Calculated properties

Crystal & Symmetry & Theory & Arithmetic mean of the Voigt and Reuss shear moduli [GPa] & Hill-averaged Young's modulus [GPa] & Highest Γ-point phonon frequency of the simulation cell [1/cm] & Excess enthalpy over a mechanical mixture of Fm3̄m Ba₂AuP and Fm3̄m Ba₂AuAs [meV per atom] & Isotropic Poisson ratio (VRH) & Aggregate compressional wave velocity VP [km/s] \\
\hline
AsAu₃Ba₆P₂ & Immm & PET-OMat-S+D3(BJ) (machine-learned potential) & 21.53 & 54.63 & 168.9 & -0.426 & 0.269 & 3.103 \\